DFT results

Sr2MnAsO6 [I4/m], neutral Mn vacancy, 40-atom cell, from the pure elements / WC (remark: doubtful: it includes the strain energy of another functional's geometry) / defect formation enthalpy ΔH_f 3.42 eV
MoVS3Se [P3m1], neutral Mo vacancy (next to 6 S), 36-atom cell, from the pure elements / r²SCAN+D3(BJ) / defect formation enthalpy ΔH_f 6.52 eV
Sc8As4S3 [C2/m], neutral Sc vacancy (next to 2 As and 3 S), 30-atom cell, from the pure elements / r²SCAN+SOC / defect formation enthalpy ΔH_f 2.20 eV
Cu9ZnGa2 [P4/mmm], H_i⁰, 48-atom cell, from the pure elements / HSE06 (remark: doubtful: it includes the strain energy of another functional's geometry) / defect formation enthalpy ΔH_f 0.60 eV
BaSr2CrF8 [P-1], neutral Ba-on-Sr antisite, 36-atom cell, from the pure elements / r²SCAN+rVV10 / defect formation enthalpy ΔH_f 0.25 eV
RbZn4P3 [R-3m], V_P⁰ (4-fold site), 32-atom cell, from the pure elements / MACE-MPA-0 (machine-learned potential) / defect formation enthalpy ΔH_f 1.53 eV
Ge2Si2C [Cm], V_Ge⁰ (next to 1 C), 50-atom cell, from the pure elements / r²SCAN+SOC (remark: doubtful: it includes the strain energy of another functional's geometry) / defect formation enthalpy ΔH_f 2.38 eV
Ta5NbAs3P3 [P3m1], neutral As vacancy (site 2 of 3), 36-atom cell, from the pure elements / PBEsol / defect formation enthalpy ΔH_f 3.92 eV
Ta4WMo3 [Pmmm], V_Mo⁰ (site 1 of 2), 32-atom cell, from the pure elements / HSE06 (remark: doubtful: it includes the strain energy of another functional's geometry) / defect formation enthalpy ΔH_f 3.71 eV
Ta2MoVS8 [Pmm2], v_S⁰ (next to 1 Mo and 2 Ta), 24-atom cell, from the pure elements / rVV10 / defect formation enthalpy ΔH_f 3.14 eV
Ge3Si6C [Imm2], V_Si⁰ (site 4 of 6), 50-atom cell, from the pure elements / HSE06 (remark: doubtful: it includes the strain energy of another functional's geometry) / defect formation enthalpy ΔH_f 2.25 eV
SrZr2Pt2 [I4/mmm], V_Sr⁰, 25-atom cell, from the pure elements / PBEsol / defect formation enthalpy ΔH_f 2.67 eV
ScPd7As2 [I4/mmm], V_As⁰, 30-atom cell, from the pure elements / r2SCAN / defect formation enthalpy ΔH_f 1.76 eV
Ga2PAs [P1], As_P⁰ (site 2 of 4), 32-atom cell, from the pure elements / r²SCAN+D4 / defect formation enthalpy ΔH_f 0.15 eV
LaBi2O4I [P4/mmm], Xe_i⁰, 32-atom cell, from the pure elements / PBEsol / defect formation enthalpy ΔH_f 6.21 eV
Zr3Ti4As4 [Immm], V_Zr⁰ (11-fold site), 33-atom cell, from the pure elements / r2SCAN / defect formation enthalpy ΔH_f 2.54 eV
Mg4Pt5Al [P4/mmm], Pt_Mg⁰ (site 1 of 2), 40-atom cell, from the pure elements / r²SCAN+D3(BJ) / defect formation enthalpy ΔH_f 1.68 eV
YWN3 [R3c], V_Y⁰, 40-atom cell, from the pure elements / r2SCAN / defect formation enthalpy ΔH_f 10.12 eV
ZnCrPO5 [P-1], neutral O vacancy (site 1 of 3), 32-atom cell, from the pure elements / HSE06 (remark: doubtful: it includes the strain energy of another functional's geometry) / defect formation enthalpy ΔH_f 4.48 eV
YPt2Ge [P6_3/mmc], Ge_Y⁰, 32-atom cell, from the pure elements / HSE06 (remark: doubtful: it includes the strain energy of another functional's geometry) / defect formation enthalpy ΔH_f 3.56 eV
HfTi3O8 [Cm], V_O⁰ (site 3 of 8), 36-atom cell, from the pure elements / r2SCAN / defect formation enthalpy ΔH_f 5.50 eV
MgZn4S3Te2 [Cm], neutral Cu interstitial, 30-atom cell, from the pure elements / SCAN+rVV10 (remark: doubtful: it includes the strain energy of another functional's geometry) / defect formation enthalpy ΔH_f 1.81 eV
In3AlN2P2 [Pmm2], V_In⁰ (site 2 of 2), 32-atom cell, from the pure elements / WC (remark: doubtful: it includes the strain energy of another functional's geometry) / defect formation enthalpy ΔH_f 3.84 eV
W8Mo [I4/mmm], N_i⁰, 27-atom cell, W-rich / r²SCAN-L (remark: doubtful: it includes the strain energy of another functional's geometry) / defect formation enthalpy ΔH_f 1.52 eV
AuCu2Sn3 [P-3m1], O_i⁰, 36-atom cell, from the pure elements / r2SCAN / defect formation enthalpy ΔH_f -0.69 eV
Y3RuAu2 [P4/mmm], neutral Au vacancy, 24-atom cell, from the pure elements / PET-OMat-S (machine-learned potential) / defect formation enthalpy ΔH_f 1.97 eV
HfCrFeAl [F-43m], B_i⁰, 32-atom cell, from the pure elements / PET-OMat-S (machine-learned potential) / defect formation enthalpy ΔH_f 1.86 eV
Hf3NbAl8 [R3m], V_Hf⁰ (next to 12 Al and 4 Hf), 48-atom cell, from the pure elements / HSE06 (remark: doubtful: it includes the strain energy of another functional's geometry) / defect formation enthalpy ΔH_f 3.05 eV
Fe2CoGe [P4/mmm], neutral Fe vacancy, 32-atom cell, from the pure elements / PBEsol / defect formation enthalpy ΔH_f 1.18 eV
Mg2Zn3S5 [Imm2], S_i⁰, 30-atom cell, from the pure elements / PBEsol / defect formation enthalpy ΔH_f 1.44 eV
ScOF (scandium oxyfluoride) [Fddd], V_O⁰, 48-atom cell, from the pure elements / LDA (remark: doubtful: it includes the strain energy of another functional's geometry) / defect formation enthalpy ΔH_f 7.62 eV
Ta2W3Mo2 [C2/m], Ta_W⁰ (14-fold site), 28-atom cell, from the pure elements / HSE06 (remark: doubtful: it includes the strain energy of another functional's geometry) / defect formation enthalpy ΔH_f -0.21 eV